DFT results

CsCN4O2 (space group P-1) by SCAN+rVV10 => calculated band gap 1.66 eV
WRu$_{2}$Al(110) slab (space group No. 123), 8.4 Å film by GGA-PBEsol => calculated band gap 0.00 eV